r2SCAN+rVV10 run on Nd2Br3 in C2/m finished: electron effective mass = 1.40 m₀
HSE06 hybrid DFT run on K₂LiScBr₆ in Fm3̄m finished: computed energy gap = 4.3 eV
r2SCAN+U shifted to the HSE06 gap run on barium hexafluoronickelate(IV) in R3̄m finished: direct absorption edge (α = 1 μm⁻¹) = 4.33 eV, computed energy difference ΔE (absorption onset minus band gap) = 0.26 eV, direct absorption edge (α = 10 μm⁻¹) = 4.59 eV, optical absorption coefficient for vertical transitions at a wavelength of 589 nm = 0.00 per μm, limiting efficiency of a 0.5-micrometre-thick solar cell based on the direct absorption spectrum = 0.0 %
r2SCAN meta-GGA run on YRh₄B₄ in P4₂/n finished: average atomic basin volume of yttrium from Bader analysis = 14.8 Å3, average atomic basin volume of rhodium from Bader analysis = 16.0 Å3, average atomic basin volume of boron from Bader analysis = 8.2 Å3
r2SCAN meta-GGA run on Zr₃FeSi₃ in C2/m finished: principal EFG component Vzz at the Fe site = 2.10 ×10²¹ V/m², quadrupole asymmetry parameter for iron = 0.42
r2SCAN meta-GGA run on Mg₂CoSn₂ in C2/c finished: principal EFG component Vzz at the Mg site = 1.13 ×10²¹ V/m², quadrupole asymmetry parameter for magnesium = 0.38, magnitude of the Mg quadrupole coupling constant = 5.45 MHz, position of the highest-frequency peak in the magnesium NQR spectrum = 1.59 MHz, principal EFG component Vzz at the Co site = -4.15 ×10²¹ V/m², quadrupole asymmetry parameter for cobalt = 0.74
r2SCAN meta-GGA run on ZrNbMn in I4mm finished: unscreened Drude plasma energy = 3.56 eV, lowest bare plasma energy over all polarisations = 2.70 eV, lowest plasmon energy ħω_pl = 17.77 eV, plasmonic quality factor −ε1/ε2 at 633 nm = 0.23, fraction of incident sunlight absorbed by an opaque specimen = 37 %, luminous transmittance of a 10 nm thick film = 20 %
r2SCAN+rVV10 run on La₃PtTe₂ in I4/mmm finished: volume = 32 Å3/atom
r2SCAN+rVV10 run on CaSb₃ in C2/m finished: plasma energy = 2.48 eV, root mean square (RMS) electron velocity on the Fermi surface = 6.23 ×10⁵ m/s, ρ·λ = 52.5 ×10⁻¹⁶ Ω m², ħω_p,min = 1.40 eV, maximum plasma energy ħω_p = 3.04 eV, figure of merit ρλ along the optimal transport axis = 35.9 ×10⁻¹⁶ Ω m²
HSE06 hybrid DFT run on Rb₃LaBi₂S₆ in C2/m finished: computed Eg (direct) = 2.93 eV, computed band gap in the presence of spin-orbit coupling = 2.31 eV, computed smallest same-k valence-to-conduction gap with SOC = 2.31 eV
HSE06 hybrid DFT run on CmZnSbO in P4/nmm finished: computed energy gap = 0.9 eV
r2SCAN shifted to the HSE06 gap + spin-orbit coupling run on LiPbGaF₆ in P312 finished: direct absorption edge (α = 1 μm⁻¹) = 5.83 eV, computed energy difference ΔE (absorption onset minus band gap) = 0.03 eV, direct absorption edge (α = 10 μm⁻¹) = 6.16 eV, optical absorption coefficient for vertical transitions at a wavelength of 589 nm = 0.00 per μm, limiting efficiency of a 0.5-micrometre-thick solar cell based on the direct absorption spectrum = 0.0 %
r2SCAN meta-GGA run on SrPdIrO₆ in P3̄1c finished: largest local spin moment inside an integration sphere = 1.06 Bohr magnetons
r2SCAN meta-GGA run on CaPdAuSn in F4̄3m finished: computed band gap in the presence of spin-orbit coupling = 0.00 eV
r2SCAN meta-GGA run on LiPdPt₆ in Fm3̄m finished: principal EFG component Vzz at the Li site = 0.00 ×10²¹ V/m², principal EFG component Vzz at the Pd site = 0.00 ×10²¹ V/m²
r2SCAN+rVV10 run on C₃₂H₃₀Si₂ in P1̄ finished: electron effective mass along a = 0.67 m₀, effective mass of electrons at an angle of 7° to the crystallographic b axis = 14 m₀